Calculated properties

We ran r2SCAN+rVV10 on α-In2Se3-type monolayer In2S2Se (S-In-S-In-Se, bottom to top) (initialized polar with the tetrahedrally coordinated metal underneath the octahedrally coordinated one, then relaxed) (remark: not checked against measurements; another form is lower than the polar one) and found that its valence band maximum relative to the vacuum above (at Γ) is -6.608 eV and its conduction band minimum relative to the vacuum above (at Γ) is -5.712 eV.
When an antiparallel bilayer of H-WTe2 on PtS2 in AbC AcA stacking (sites lettered from the bottom, anions in capitals, strained to a common lattice) is calculated with r2SCAN+rVV10 (remark: not checked against measurements), the valence band maximum relative to the vacuum above (at K) is -4.875 eV, the share of the valence band maximum on layer 1 from the bottom is 0.00 %, the share of the valence band maximum on layer 2 from the bottom is 100 %, the conduction band minimum relative to the vacuum above (at 0.50 of the way from Γ to M) is -4.199 eV, the share of the conduction band minimum on layer 1 from the bottom is 91 % and the share of the conduction band minimum on layer 2 from the bottom is 9 %.